Simulation summary

[HSE06 on r2SCAN geometries] amorphous indium-gallium oxide (1:1 In:Ga), H atom (of a hydroxyl; nearest O at 0.970 and 2.24 Å; its O has Ga at 1.94 Å (which has 5 O), In at 2.32 Å (6 O), In at 2.59 Å (5 O)) at interstitial H (charge -1; as a hydroxyl; nearest metals Ga at 2.3 Å, Ga at 2.6 Å, In at 2.6 Å, In at 2.9 Å and Ga at 3.1 Å) (remark: such values missed their lab check, which had only other elements; a learned potential made the glass; metals trap two of the electrons, and in HSE06 such forms are almost never as stable as charge +1; includes a lasting rearrangement of the glass): ²H quadrupole coupling constant C_Q = 0.293 MHz, η (EFG) = 0.03